{"formula": "LiAlSi2O6", "sg": "C2/c, no. 15", "xc": "r²SCAN0", "heat of formation [eV per atom]": -3.10, "experimental value": "formation enthalpy -3055 kJ/mol, or -3.166 eV/atom (α-spodumene)"}